Computed values

- CdPb2S3 (space group Immm): HSEsol theoretical band gap 1.1 eV